Computed values

Within TASK, the (110) surface plane of ordered Hf0.8Zr0.2C (No. 87) (slab thickness = 15.5 Å) is found to have an average DOS within approximately ±0.2 eV of the Fermi level of 0.092 states/eV per atom.